DFT results

Mg5Se4Te [R3m, rhombohedral] / HSE06 hybrid DFT / computed smallest direct gap 2.401 eV
ZB indium phosphide, [001]–[110] shear strain: +3.6% / HSE06 hybrid DFT / mean NN distance 2.541 Å / shortest In–neighbor distance in the first coordination shell 2.541 Å / first-shell In bond distance (max.) 2.571 Å
Al2BiNaO6 [R3, rhombohedral], using the NaTi2BiO6 cell parameters / DFT-LDA / computed smallest direct gap 0.379 eV
lead diselenide [Pa-3, cubic], biaxial ε∥ = +1.2%, (111) plane / r2SCAN meta-GGA / E_strain 0.882 meV atom⁻¹ / mean biaxial stress (tension positive) 0.374 GPa
Ge2PdTa [P4/nmm, tetragonal], using the TaCuGe2 cell parameters / r2SCAN+SOC / average DOS within approximately ±0.2 eV of the Fermi level 0.458 states/eV per atom
FeGa12Ru3 [Amm2, orthorhombic] / DFT (PBEsol) / bulk modulus B0 121 GPa
In2AlPSb2 [I-4m2] / MACE-MPA-0 (machine-learned potential) / modulus of rigidity (Hill average) 22.43 GPa / polycrystalline Young's modulus (Hill) 58.76 GPa / c11 87.35 GPa / c12 24.49 GPa / c13 41.91 GPa / c33 71.79 GPa
In2Ga2AsP3 [P3m1] / DFT (PBEsol) / volume per atom 23.3 A^3/atom
Cs2CuF6K [Fm-3m, cubic], -2.4% equibiaxial strain in (111), other strain components zero / r2SCAN meta-GGA / largest local spin magnetic moment μ_spin 1.231 μ_B / E_strain 6.475 meV atom⁻¹ / mean biaxial stress (tension positive) -2.578 GPa
AsCd2I [I-42d, tetragonal], using the Cd2AsBr cell parameters / HSE06 hybrid DFT / frequency of the lowest Γ-point optical mode (negative values denote imaginary frequencies) 22.58 1/cm
LaCu2P2 [P-3m1] / r2SCAN meta-GGA / c-axis resistivity–mean free path product 13.73 10⁻¹⁶ Ω m²
CaFe2PSi [I4mm, tetragonal] / HSE06 hybrid DFT / volume per atom 14.5 A^3/atom
HfMgO6ScY [R3, rhombohedral], biaxial ε∥ = -2.4%, (0001) plane / r2SCAN meta-GGA / computed band gap 5.17 eV
Au8Cr [I4/mmm, tetragonal] / MACE-MPA-0 (machine-learned potential) / frequency of the lowest Γ-point optical mode (negative values denote imaginary frequencies) 58.46 1/cm
NiCuAl2 [Cm] / DFT-LDA (remark: doubtful: it includes the strain energy of another functional's geometry) / ΔHf -0.40 eV per atom
1T-palladium diselenide, at 1 GPa / HSE06+D3(BJ) / frequency of the lowest Γ-point optical mode (negative values denote imaginary frequencies) 125.5 1/cm